formula  symmetry  case  theory  theoretical bandgap [eV]
ZrHfO4  Cmmm  -  B3LYP  5.71
ordered YSc$_{0.5}$In$_{0.5}$N$_2$  I4/mmm  (1 0 0) surface plane, 11.9 Å slab  PBE0  1.92
Pb$_2$HfSnO$_6$  Amm2  -  SCAN  2.67
ordered ZnSn$_{0.5}$Si$_{0.5}$N$_2$  Pc  -  HSE06@PBE  2.91